crystal, system, functional, remark, result
4H SiC(11-20) covered by AlB2-type YSi₂(10-11), -, r2SCAN+rVV10 with HSE06 band edges, this method failed a lab check: a barrier's change between two metals on one substrate, electron barrier height 1.50 eV; hole barrier height 1.65 eV
HfY on top of a-Al₂O₃, -, r2SCAN with HSE06 band edges, a learned potential made the glass; doubtful, hole barrier height 4.949 eV
Ni-site Pt at the interface of NiSi₀.₅Ge₀.₅(010) with Si₀.₅Ge₀.₅(001), 0.81×10¹⁴ per cm², r²SCAN, an idealized interface; this method failed its lab check, "dopant energy at the interface relative to that in bulk NiSi₀.₅Ge₀.₅ -0.37 eV; electron Schottky barrier height shift, doped minus undoped -0.01 eV"
HgI2 on WSi2N4, -, r2SCAN+rVV10 with HSE06 band edges, this method failed a lab check: barrier for holes, E_v(WSi₂N₄) - E_v(HgI₂) 0.783 eV